With r²SCAN, we obtain for LaBrClI (P-1, no. 2) (superlattice with a 2 + 2 repeat) a mh* (harmonic average over directions) of 1.278 m₀.